Simulation summary

formula	symmetry	functional	total magnetic moment per atom [μ_B/atom]
SrAuAl4Ge2	P4/mmm	DFT-r2SCAN	0.00